Compound	Symmetry	System	Functional	Upper cut-off frequency enclosing 50% of the integrated spectral thermal conductivity κ(ω) [cm⁻¹]	Upper cut-off frequency enclosing 90% of the integrated spectral thermal conductivity κ(ω) [cm⁻¹]
Ba4CoRe2O12	No. 166	for T = 600 K	r2SCAN+U	55	346